Calculated properties

adsorbate-free W(110), surface W atom (bonded to 10 W, and to Cl and Hf of the adsorbate; 0.1 Å above the adsorbate-free surface's top heavy atom; one of 3 alike) beside intact adsorbed HfCl4, surface coverage 0.88 nm⁻²
functional: r²SCAN+rVV10
minimum W–W bond length: 2.74 angstrom
longest W–W bond: 3.22 angstrom
d(W–Cl_ads): 2.51 angstrom
d(W–Hf_ads): 3.23 angstrom